First-principles data

## yttrium iron antimonide (YFeSb₂) (#129)
r2SCAN results
plasma frequency ωp: 4.29 eV
vF,rms: 6.49 ×10⁵ m/s
interconnect figure of merit ρλ: 23.0 ×10⁻¹⁶ Ω m²
minimum unscreened plasma frequency: 1.57 eV
maximum Drude plasma frequency: 5.14 eV
figure of merit ρλ along the optimal transport axis: 16.8 ×10⁻¹⁶ Ω m²

## Ti₃GeCN (#164)
r2SCAN results
plasma frequency ωp: 3.44 eV
vF,rms: 4.01 ×10⁵ m/s
interconnect figure of merit ρλ: 19.0 ×10⁻¹⁶ Ω m²
minimum unscreened plasma frequency: 2.92 eV
maximum Drude plasma frequency: 3.66 eV
figure of merit ρλ along the optimal transport axis: 15.9 ×10⁻¹⁶ Ω m²

## Ca2Ni3ZnAs4 (P-4m2)
r2SCAN results
plasma frequency ωp: 3.60 eV
vF,rms: 5.22 ×10⁵ m/s
interconnect figure of merit ρλ: 20.4 ×10⁻¹⁶ Ω m²
minimum unscreened plasma frequency: 2.53 eV
maximum Drude plasma frequency: 4.03 eV
figure of merit ρλ along the optimal transport axis: 16.3 ×10⁻¹⁶ Ω m²

## Y5MgAu6 (Immm)
r2SCAN results
plasma frequency ωp: 4.32 eV
vF,rms: 5.39 ×10⁵ m/s
interconnect figure of merit ρλ: 15.2 ×10⁻¹⁶ Ω m²
minimum unscreened plasma frequency: 3.91 eV
maximum Drude plasma frequency: 4.84 eV
figure of merit ρλ along the optimal transport axis: 12.7 ×10⁻¹⁶ Ω m²

## intermetallic Sc₃Au₂Ga₄ (#12)
r2SCAN results
plasma frequency ωp: 3.17 eV
vF,rms: 4.11 ×10⁵ m/s
interconnect figure of merit ρλ: 22.2 ×10⁻¹⁶ Ω m²
minimum unscreened plasma frequency: 2.61 eV
maximum Drude plasma frequency: 3.90 eV
figure of merit ρλ along the optimal transport axis: 15.0 ×10⁻¹⁶ Ω m²

## molybdenum sulfide (Mo₂S₃) (#11)
r2SCAN results
plasma frequency ωp: 2.84 eV
vF,rms: 4.01 ×10⁵ m/s
interconnect figure of merit ρλ: 26.6 ×10⁻¹⁶ Ω m²
minimum unscreened plasma frequency: 0.96 eV
maximum Drude plasma frequency: 4.64 eV
figure of merit ρλ along the optimal transport axis: 10.4 ×10⁻¹⁶ Ω m²

## intermetallic La₄RhIn₁₂ (#229)
r2SCAN results
plasma frequency ωp: 3.31 eV
vF,rms: 5.75 ×10⁵ m/s
interconnect figure of merit ρλ: 27.7 ×10⁻¹⁶ Ω m²

## intermetallic MgZrNiPt (#216)
r2SCAN results
plasma frequency ωp: 3.47 eV
vF,rms: 4.09 ×10⁵ m/s
interconnect figure of merit ρλ: 17.5 ×10⁻¹⁶ Ω m²

## intermetallic V₆WCr (#65)
r2SCAN results
plasma frequency ωp: 4.89 eV
vF,rms: 3.15 ×10⁵ m/s
interconnect figure of merit ρλ: 7.11 ×10⁻¹⁶ Ω m²
minimum unscreened plasma frequency: 3.54 eV
maximum Drude plasma frequency: 6.29 eV
figure of merit ρλ along the optimal transport axis: 4.51 ×10⁻¹⁶ Ω m²

## intermetallic SrAg₃Al₂ (#62)
r2SCAN results
plasma frequency ωp: 3.47 eV
vF,rms: 4.80 ×10⁵ m/s
interconnect figure of merit ρλ: 20.9 ×10⁻¹⁶ Ω m²
minimum unscreened plasma frequency: 3.16 eV
maximum Drude plasma frequency: 3.98 eV
figure of merit ρλ along the optimal transport axis: 16.5 ×10⁻¹⁶ Ω m²

## intermetallic Y₄Ni₂Zn₃ (#10)
r2SCAN results
plasma frequency ωp: 3.52 eV
vF,rms: 3.95 ×10⁵ m/s
interconnect figure of merit ρλ: 16.9 ×10⁻¹⁶ Ω m²
minimum unscreened plasma frequency: 2.77 eV
maximum Drude plasma frequency: 4.23 eV
figure of merit ρλ along the optimal transport axis: 12.9 ×10⁻¹⁶ Ω m²

## Y₂C electride (#166)
r2SCAN+rVV10 results
plasma frequency ωp: 2.49 eV
vF,rms: 3.65 ×10⁵ m/s
interconnect figure of merit ρλ: 29.3 ×10⁻¹⁶ Ω m²
minimum unscreened plasma frequency: 1.70 eV
maximum Drude plasma frequency: 2.80 eV
figure of merit ρλ along the optimal transport axis: 23.0 ×10⁻¹⁶ Ω m²

## anti-cotunnite SnMg₂
r2SCAN results
plasma frequency ωp: 3.10 eV
vF,rms: 6.42 ×10⁵ m/s
interconnect figure of merit ρλ: 35.2 ×10⁻¹⁶ Ω m²
minimum unscreened plasma frequency: 2.71 eV
maximum Drude plasma frequency: 3.31 eV
figure of merit ρλ along the optimal transport axis: 31.6 ×10⁻¹⁶ Ω m²

## intermetallic SrIrIn (#12)
r2SCAN results
plasma frequency ωp: 3.75 eV
vF,rms: 4.47 ×10⁵ m/s
interconnect figure of merit ρλ: 16.9 ×10⁻¹⁶ Ω m²
minimum unscreened plasma frequency: 2.37 eV
maximum Drude plasma frequency: 4.67 eV
figure of merit ρλ along the optimal transport axis: 10.8 ×10⁻¹⁶ Ω m²

## yttrium scandium silicide (Y₂ScSi₂) (#71)
r2SCAN results
plasma frequency ωp: 2.08 eV
vF,rms: 2.94 ×10⁵ m/s
interconnect figure of merit ρλ: 38.9 ×10⁻¹⁶ Ω m²
minimum unscreened plasma frequency: 1.22 eV
maximum Drude plasma frequency: 2.98 eV
figure of merit ρλ along the optimal transport axis: 22.4 ×10⁻¹⁶ Ω m²

## intermetallic Ni₂Pd₅ (#15)
r2SCAN results
plasma frequency ωp: 4.14 eV
vF,rms: 3.30 ×10⁵ m/s
interconnect figure of merit ρλ: 13.3 ×10⁻¹⁶ Ω m²
minimum unscreened plasma frequency: 4.00 eV
maximum Drude plasma frequency: 4.27 eV
figure of merit ρλ along the optimal transport axis: 12.1 ×10⁻¹⁶ Ω m²

## Sr2IrZn7 (P-4m2)
r2SCAN results
plasma frequency ωp: 4.83 eV
vF,rms: 5.81 ×10⁵ m/s
interconnect figure of merit ρλ: 13.6 ×10⁻¹⁶ Ω m²
minimum unscreened plasma frequency: 2.67 eV
maximum Drude plasma frequency: 5.61 eV
figure of merit ρλ along the optimal transport axis: 10.5 ×10⁻¹⁶ Ω m²

## intermetallic RuAl₆ (#63)
r2SCAN results
plasma frequency ωp: 3.29 eV
vF,rms: 4.77 ×10⁵ m/s
interconnect figure of merit ρλ: 25.3 ×10⁻¹⁶ Ω m²
minimum unscreened plasma frequency: 1.87 eV
maximum Drude plasma frequency: 4.14 eV
figure of merit ρλ along the optimal transport axis: 17.3 ×10⁻¹⁶ Ω m²

## intermetallic TiPtAuZn (#216)
r2SCAN results
plasma frequency ωp: 5.14 eV
vF,rms: 4.89 ×10⁵ m/s
interconnect figure of merit ρλ: 9.42 ×10⁻¹⁶ Ω m²

## Ba2RhAg (Amm2)
r2SCAN results
plasma frequency ωp: 1.28 eV
vF,rms: 3.42 ×10⁵ m/s
interconnect figure of merit ρλ: 109 ×10⁻¹⁶ Ω m²
minimum unscreened plasma frequency: 0.92 eV
maximum Drude plasma frequency: 1.71 eV
figure of merit ρλ along the optimal transport axis: 65.2 ×10⁻¹⁶ Ω m²

## CuLa₂N₂F₂ (#139)
r2SCAN results
plasma frequency ωp: 3.47 eV
vF,rms: 7.84 ×10⁵ m/s
interconnect figure of merit ρλ: 35.1 ×10⁻¹⁶ Ω m²
minimum unscreened plasma frequency: 0.02 eV
maximum Drude plasma frequency: 4.25 eV
figure of merit ρλ along the optimal transport axis: 23.4 ×10⁻¹⁶ Ω m²

## manganese vanadium telluride (MnVTe₄) (#10)
r2SCAN+rVV10 results
plasma frequency ωp: 2.84 eV
vF,rms: 4.62 ×10⁵ m/s
interconnect figure of merit ρλ: 31.5 ×10⁻¹⁶ Ω m²
minimum unscreened plasma frequency: 2.37 eV
maximum Drude plasma frequency: 3.08 eV
figure of merit ρλ along the optimal transport axis: 26.2 ×10⁻¹⁶ Ω m²

## calcium copper antimonide (CaCuSb) (#187)
r2SCAN results
plasma frequency ωp: 1.33 eV
vF,rms: 3.08 ×10⁵ m/s
interconnect figure of merit ρλ: 118 ×10⁻¹⁶ Ω m²
minimum unscreened plasma frequency: 0.73 eV
maximum Drude plasma frequency: 1.54 eV
figure of merit ρλ along the optimal transport axis: 96.4 ×10⁻¹⁶ Ω m²

## lanthanum lead selenide (La₂PbSe) (#141)
r2SCAN+rVV10 results
plasma frequency ωp: 1.55 eV
vF,rms: 3.79 ×10⁵ m/s
interconnect figure of merit ρλ: 81.0 ×10⁻¹⁶ Ω m²
minimum unscreened plasma frequency: 1.53 eV
maximum Drude plasma frequency: 1.59 eV
figure of merit ρλ along the optimal transport axis: 73.4 ×10⁻¹⁶ Ω m²